DFT results

## rhombohedral AgInS$_2$ in R3m
r²SCAN results
E$_f$: -0.52 eV per atom

## monoclinic GaO$_8$V$_3$ in Cm
r2SCAN+U results
E$_f$: -2.33 eV per atom